{"compound": "Mn4BeSn7 intermetallic", "space_group": "Imm2, orthorhombic", "system": "well-separated dopants", "method": "HSE03", "remark": "doubtful", "total spin moment per cell [Bohr magnetons]": 26.64}
{"compound": "VSrSi2O7", "space_group": "Cmcm, orthorhombic", "system": "P incorporated on the O sublattice (site 4 of 4), 1/28 substitution", "method": "DFT-r2SCAN", "total spin moment per cell [Bohr magnetons]": 3, "maximum local spin moment [Bohr magnetons]": 0.780}
{"compound": "scandium indium gallium nitride ScInGa2N4", "space_group": "R-3m, rhombohedral", "system": "neutral vacant Sc site, 32-site supercell", "method": "DFT-PBEsol", "remark": "doubtful: the moment doesn't fit the electron count, so bands are partly filled on this k-mesh", "total spin moment per cell [Bohr magnetons]": 1.317, "maximum local spin moment [Bohr magnetons]": 0.078}
{"compound": "silver titanium fluoride Ag3TiF7", "space_group": "R3m, rhombohedral", "system": "vanadium incorporated on the Ti sublattice, 1/4 substitution", "method": "DFT-PBEsol", "total spin moment per cell [Bohr magnetons]": 1, "maximum local spin moment [Bohr magnetons]": 0.848}
{"compound": "ruthenium triiodide", "space_group": "P63/mcm, hexagonal", "system": "Mn incorporated on the Ru sublattice, 1/6 substitution", "method": "HISS", "total spin moment per cell [Bohr magnetons]": 1.002, "maximum local spin moment [Bohr magnetons]": 4.471}
{"compound": "SrMoO4", "space_group": "P21/c", "system": "Ta substituting for Mo, 1 in 4", "method": "DFT-PBEsol", "total spin moment per cell [Bohr magnetons]": 1, "maximum local spin moment [Bohr magnetons]": 0.338}
{"compound": "selenious anhydride", "space_group": "P212121, orthorhombic", "system": "P incorporated on the O sublattice (1-fold site), 1/16 substitution", "method": "r2SCAN+D3(BJ)", "total spin moment per cell [Bohr magnetons]": 1, "maximum local spin moment [Bohr magnetons]": 0.491}
{"compound": "yttrium lutetium oxide YLuO3", "space_group": "R-3, rhombohedral", "system": "Sr incorporated on the Y sublattice, 1/6 substitution", "method": "DFT-PBEsol", "total spin moment per cell [Bohr magnetons]": 1, "maximum local spin moment [Bohr magnetons]": 0.137}
{"compound": "1T-titanium disulphide", "system": "vanadium incorporated on the Ti sublattice, 1/9 substitution", "method": "r2SCAN+D3(BJ)", "total spin moment per cell [Bohr magnetons]": 1.066, "maximum local spin moment [Bohr magnetons]": 1.010}
{"compound": "layered lithium chromite", "system": "F incorporated on the O sublattice, 1/14 substitution", "method": "mBJ", "remark": "not the ground state", "total spin moment per cell [Bohr magnetons]": 20, "maximum local spin moment [Bohr magnetons]": 2.710}
{"compound": "manganese vanadium zirconium oxide MnV2ZrO6", "space_group": "R3, rhombohedral", "system": "Ni incorporated on the vanadium sublattice (site 1 of 2), 1/8 substitution", "method": "DFT-PBEsol", "remark": "doubtful: the moment doesn't fit the electron count, so bands are partly filled on this k-mesh", "total spin moment per cell [Bohr magnetons]": 5.5, "maximum local spin moment [Bohr magnetons]": 4.026}
{"compound": "Ni3Cu3Sn2 intermetallic", "space_group": "Pmmm, orthorhombic", "system": "Co incorporated on the Cu sublattice (next to 2 Cu, 6 Ni and 4 Sn), 1/12 substitution", "method": "SOGGA", "remark": "doubtful", "total spin moment per cell [Bohr magnetons]": 0.536, "maximum local spin moment [Bohr magnetons]": 0.419}